Calculated properties

| crystal | symmetry | case | functional | remark | calculated VBM–CBM gap [eV] | measured |
|---|---|---|---|---|---|---|
| orthorhombic HfVNi₄Si₄ | Cmmm | - | HSE03 | - | 0.00 | - |
| MgHg3S4 | R3m | +1.6% biaxial strain in the (0001) plane | GW (G0W0 from r2SCAN) | - | 0.69 | - |
| C7H3IN4 | P21 | - | LDA | - | 2.54 | - |
| tetragonal Hf₂TaGe₂ | P4/mbm | - | HSE06 | - | 0.00 | - |
| monoclinic InAl₃P₂SbAs | Cm | - | optB86b-vdW | - | 0.85 | - |
| tetragonal Cs₃TeO₄F | I4/mcm | - | HSE06 | - | 5.07 | - |
| orthorhombic MoPd₂ | Fmmm | in the CrPd₂ lattice | WC | - | 0.00 | - |
| monoclinic zirconium trisulfide (ZrS₃) | P2₁/m | - | HSE06+D3 | - | 1.98 | optical gap = 2.2 eV (ZrSe3 type, optical absorption) |
| monoclinic beryllium diphosphide (BeP₂) | P2₁/c | at 2.5 gigapascals | PBEsol | - | 0.84 | - |
| orthorhombic La₃FeO₆ | Cmc2₁ | FM ordering | LAK | - | 2.86 | - |
| hexagonal ordered GaSe₀.₇₅S₀.₂₅ | P6₃mc | at 6 gigapascals | r2SCAN+D3(BJ) | - | 1.10 | - |
| monoclinic Ca₄Zn₂N₂AsP | Pm | - | PBEsol+D3(BJ) | - | 0.78 | - |
| Ti2S3Se | P3m1 | - | vdW-DF2 | doubtful: so small a gap may close between the k-points | 0.08 | - |
| rhombohedral Li₂TaBiO₆ | R3 | sheared by +1.5% between the [0001] and [11-20] axes | WC | - | 1.63 | - |
| orthorhombic WNb₂Cr₂N₅ | Imm2 | - | optB88-vdW | - | 0.00 | - |
| Y2S2Se | Imm2 | - | HSE06 | - | 2.26 | - |